First-principles data

Calculations on chalcopyrite zinc germanium nitride with HISS yield a calculated bandgap energy Eg from HISS of 3.87 eV and a calculated HISS minimum direct gap minus fundamental gap of 0.00 eV. When ZnGeN2 (Pna21) is measured, the band gap is 3.3 eV (approximate value).
With DFT (r2SCAN), we obtain for BaLa2Mn3Sn3 (space group P4/nmm) (remark: the magnetic order is undecided) a net magnetization of 0.00 μ_B/atom.
With DFT (r2SCAN), we obtain for Be2SiO4 (space group R-3) (temperature: 300) a κL along the highest-κ direction at 300 K (r2SCAN, BTE) of 85.17 W/m-K, an isotopically pure average lattice thermal conductivity at 300 K (r2SCAN, BTE) of 63.83 W/m-K, a 4ph scattering rate Γ_4ph normalised by the total rate for heat-carrying modes at 300 K (BTE with r2SCAN force constants) of 2.0 %, a phonon mean-free-path at a normalised accumulated thermal conductivity of 0.5 at 300 K (Peierls–Boltzmann equation, r²SCAN) of 172.0 nm, a phononic thermal conductivity κph parallel to the crystallographic a axis at 300 K from the BTE at the r2SCAN level of 52.35 W/m-K and a κL along b at 300 K (r2SCAN, phonon BTE) of 52.35 W/m-K.
Calculations on a Cs4CdPdTe4(0 1 0) slab (space group Ibam) with r²SCAN+rVV10 yield a surface energy σ of 0.20 J m⁻².
Calculations on a HfTi3(0001) slab (space group P6_3/mmc) with DFT (r2SCAN) yield a vacuum work function of 4.43 eV.
Calculations on the (121) surface of orthorhombic LaGaO3 (space group Pnma) with DFT (r2SCAN) yield a surface energy σ of 1.24 J m⁻².
With r²SCAN+rVV10, we obtain for CsPrCdS3 (space group Cmcm) an E_form of -1.67 eV/atom.
With DFT (r2SCAN), we obtain for ZrGa2 (space group Cmmm) a G-modulus of 71 GPa and a modulus of elasticity in tension of 174 GPa.
With r²SCAN+rVV10, we obtain for CsPaI6 (space group R-3m) a D_calc of 4.90 g/cc, an E_compound − E_competing phases of -21 meV/atom and an atomization energy per atom of 3.27 eV/atom.
With r²SCAN's bands fitted to HSE06's (with spin-orbit coupling), we obtain for yttrium(III) telluride (space group Immm) (temperature: 300, bands: hse06, carriers: electrons, doping: 19) a HSE06 band gap of the underlying bands, including spin–orbit coupling of 0.58 eV.
Calculations on Zn2Ge2As3P (space group C2) with hybrid DFT (HSE06) yield a calculated energy band gap of 1.30 eV.
With r²SCAN+rVV10, we obtain for a Pt4Ge3As2Te3(10-11) slab (space group R3) a surface energy σ of 1.09 J m⁻².
With DFT (r2SCAN), we obtain for Ga2TaNb3O12 (space group Cmm2) an E_form of -2.67 eV/atom.
Calculations on PZT 50/50 (space group I4mm) with DFT (r2SCAN) yield a net magnetization of 0.00 μ_B/atom.
With r²SCAN+U, we obtain for Ra2CuO3 (space group Cmcm) a G-modulus of 35 GPa and a modulus of elasticity in tension of 92 GPa.
Calculations on WMo3N6 (space group P6_3/mcm) with DFT (r2SCAN) yield a D_calc of 8.62 g/cc, an E_compound − E_competing phases of -38 meV/atom, an atomization energy per atom of 5.93 eV/atom and an electronic DOS g(EF) of 0.02 per eV per atom.